DFT results

1. rhombohedral Sc₃S₂ (R3̄c, no. 167): DFT (r2SCAN) unscreened Drude ħω_p 2.73 eV, minimum unscreened plasma energy over polarizations 2.48 eV, lowest volume plasmon energy Ep 4.31 eV, photon-energy span of the clear window above the plasmon 0.00 eV, LSPR quality factor −ε′/ε″ (λ = 633 nm) 0.15, total solar absorptance of an opaque surface 50 %
2. orthorhombic Zr₃PtC (Cmcm, no. 63): DFT (r2SCAN) unscreened Drude ħω_p 2.97 eV, minimum unscreened plasma energy over polarizations 2.18 eV, lowest volume plasmon energy Ep 15.42 eV, LSPR quality factor −ε′/ε″ (λ = 633 nm) 0.10, total solar absorptance of an opaque surface 44 %, T_lum (film thickness 10 nm) 28 %